Crystal & Symmetry & System & Method & Remark & Result \\
\hline
Mg$_{4}$RhAu$_{2}$Ag & R$\bar{3}$m & Ca$_{\mathrm{Mg}}$ (next to 3 Ag, 4 Au, 6 Mg and 1 Rh), 1/16 substitution & DFT (r2SCAN) & - & electronic DOS in a window of about ±0.4 eV centered on the Fermi energy 0.329 states/eV per atom \\
Pt$_{5}$Ni$_{3}$Ge$_{7}$Si & Pm & - & hybrid DFT (HSE06) & - & electronic DOS in a window of about ±0.4 eV centered on the Fermi energy 0.223 states/eV per atom \\
MgTi$_{4}$O$_{8}$ & F$\bar{4}$3m & - & DFT (LDA) & - & electronic DOS in a window of about ±0.4 eV centered on the Fermi energy 0.370 states/eV per atom \\
La$_{5}$Pb$_{3}$Se & P6$_{3}$/mcm & Se$_{\mathrm{Pb}}^{0}$, 36-atom simulation cell & rev-vdW-DF2 & - & electronic DOS in a window of about ±0.4 eV centered on the Fermi energy 0.753 states/eV per atom \\
La$_{2}$Pd$_{3}$InSn$_{4}$ & P$\bar{4}$m2 & - & r2SCAN+SOC & - & electronic DOS in a window of about ±0.4 eV centered on the Fermi energy 0.375 states/eV per atom \\
1T-palladium ditelluride & - & Cr$_{\mathrm{Pd}}$, 1/9 substitution & DFT (r2SCAN) & - & electronic DOS in a window of about ±0.4 eV centered on the Fermi energy 0.428 states/eV per atom; spin polarisation of the electronic states near the Fermi level 3.19 %; net spin magnetic moment per cell 3.11 μB; maximum site-projected spin moment 3.217 μB \\
CaLa2Pt2 & P4/mbm & - & HISS & - & electronic DOS in a window of about ±0.4 eV centered on the Fermi energy 0.627 states/eV per atom \\
NiAuSn$_{6}$ & C2/m & - & hybrid DFT (HSE06) & - & electronic DOS in a window of about ±0.4 eV centered on the Fermi energy 0.420 states/eV per atom \\
VAuNi$_{4}$ & F$\bar{4}$3m & - & DFT (r2SCAN) & doubtful: the average over energy may be far from the value at the Fermi level itself, and can even change the other way & electronic DOS in a window of about ±0.4 eV centered on the Fermi energy 1.122 states/eV per atom \\
LaYPd$_{5}$Ga$_{2}$ & P4/mmm & Pd$_{\mathrm{i}}^{0}$, 36-atom simulation cell & v2-sregTM & - & electronic DOS in a window of about ±0.4 eV centered on the Fermi energy 0.470 states/eV per atom \\
Ru3RhAl4 & I4/mmm & - & hybrid DFT (HSE06) & - & electronic DOS in a window of about ±0.4 eV centered on the Fermi energy 0.414 states/eV per atom \\
Mn3Co & P63/mmc & - & DFT-PBEsol & - & electronic DOS in a window of about ±0.4 eV centered on the Fermi energy 1.097 states/eV per atom \\
La$_{8}$Ru$_{3}$Pt$_{2}$ & P$\bar{1}$ & - & rev-vdW-DF2 & - & electronic DOS in a window of about ±0.4 eV centered on the Fermi energy 0.681 states/eV per atom \\
NiCu$_{8}$Ga$_{6}$ & R$\bar{3}$ & - & HSEsol & - & electronic DOS in a window of about ±0.4 eV centered on the Fermi energy 0.233 states/eV per atom \\
ordered ZrCuGe$_{0.5}$Si$_{0.5}$Sb & P$\bar{4}$m2 & - & DFT-PBEsol & - & electronic DOS in a window of about ±0.4 eV centered on the Fermi energy 0.255 states/eV per atom \\
vanadium disulfide & Cmce & - & rev-vdW-DF2+SOC & - & electronic DOS in a window of about ±0.4 eV centered on the Fermi energy 0.579 states/eV per atom; maximum site-projected spin moment 0.650 μB; largest magnitude of the atomic orbital moment μ$_{L}$ 0.001 μB \\
Ag9In2Bi & P4/mmm & neutral In interstitial, 24-atom cell & DFT (r2SCAN) & - & electronic DOS in a window of about ±0.4 eV centered on the Fermi energy 0.265 states/eV per atom \\
Sc$_{4}$Sb$_{3}$Se & Cmmm & - & HSEsol & - & electronic DOS in a window of about ±0.4 eV centered on the Fermi energy 0.258 states/eV per atom \\
La$_{4}$PdAg$_{3}$ & P4/mmm & Cd$_{\mathrm{Pd}}$, 1/4 substitution & AM05 & - & electronic DOS in a window of about ±0.4 eV centered on the Fermi energy 1.017 states/eV per atom \\
L12 PdCu3 & Pm-3m & In substituting for Cu, 1 in 24 & DFT-PBEsol & - & electronic DOS in a window of about ±0.4 eV centered on the Fermi energy 0.320 states/eV per atom \\
FeCo$_{2}$S$_{4}$ & I4$_{1}$/amd & Fe$_{\mathrm{Co}}^{0}$, 28-atom simulation cell & DFT (LDA) & - & electronic DOS in a window of about ±0.4 eV centered on the Fermi energy 0.813 states/eV per atom \\
ScAg$_{5}$ & P4/mmm & - & r2SCAN+SOC & - & electronic DOS in a window of about ±0.4 eV centered on the Fermi energy 0.413 states/eV per atom \\
Hf$_{3}$NbMo$_{2}$N$_{6}$ & R3 & V$_{\mathrm{Hf}}^{0}$ (site 1 of 3), 48-atom simulation cell & DFT (r2SCAN) & - & electronic DOS in a window of about ±0.4 eV centered on the Fermi energy 0.352 states/eV per atom \\
A15 V3Ge & Pm-3n & neutral Ge vacancy, 32-atom cell & OFR2 & - & electronic DOS in a window of about ±0.4 eV centered on the Fermi energy 1.300 states/eV per atom \\